{"formula": "HfZrO₄ (HZO)", "sg": "Pc, monoclinic", "case": "Al_Zr–Y_Zr complex, polar orthorhombic phase, Hf and Zr in alternate (001) planes, charge -1, spin 1/2, about C1 symmetry, nucleus: Y with 8 O at 2.14 to 3.04 Å, part of the defect, 2.58 Å from the atom with the most spin", "xc": "HSE06 hybrid DFT", "remark": "this charge is never the stable one; the isotropic part lacks core polarization", "principal ⁸⁹Y hyperfine value (smallest in size) [MHz]": 1.17, "principal ⁸⁹Y hyperfine value (middle in size) [MHz]": 1.21, "principal ⁸⁹Y hyperfine value (largest in size) [MHz]": -1.49}
{"formula": "polar orthorhombic hafnia", "sg": "Pca2₁, orthorhombic", "case": "Ta_Hf–Y_Hf complex, charge -1, spin 1/2, about C1 symmetry, nucleus: Y with 7 O at 2.19 to 2.35 Å, part of the defect, 3.7 Å from the atom with the most spin", "xc": "HSE06 hybrid DFT", "remark": "hardly checked against measurements for such a metal; the electron may be partly the host's own; the isotropic part lacks core polarization", "principal ⁸⁹Y hyperfine value (smallest in size) [MHz]": -0.06, "principal ⁸⁹Y hyperfine value (middle in size) [MHz]": -0.11, "principal ⁸⁹Y hyperfine value (largest in size) [MHz]": -0.36}
{"formula": "hexagonal lanthana", "sg": "P3̄m1, trigonal", "case": "Y_La, charge +1, spin 1/2, about C1 symmetry, nucleus: Y with 7 O at 2.19 to 2.92 Å, part of the defect, 2.92 Å from the atom with the most spin", "xc": "HSE06 hybrid DFT", "remark": "the isotropic part lacks core polarization", "principal ⁸⁹Y hyperfine value (smallest in size) [MHz]": 4.91, "principal ⁸⁹Y hyperfine value (middle in size) [MHz]": 5.64, "principal ⁸⁹Y hyperfine value (largest in size) [MHz]": 6.10}
{"formula": "cubic Y2O3", "sg": "Ia-3", "case": "Ge on Y's site next to interstitial H, charge +1, spin 1/2, on the Y site with 6 O at a mean 2.28 Å, about C1 symmetry, nucleus: Y with 6 O at 2.22 to 2.33 Å, 3.71 Å from the atom with the most spin", "xc": "HSE06 hybrid DFT", "remark": "this charge is never the stable one; the isotropic part lacks core polarization", "principal ⁸⁹Y hyperfine value (smallest in size) [MHz]": -6.71, "principal ⁸⁹Y hyperfine value (middle in size) [MHz]": -6.75, "principal ⁸⁹Y hyperfine value (largest in size) [MHz]": -8.95}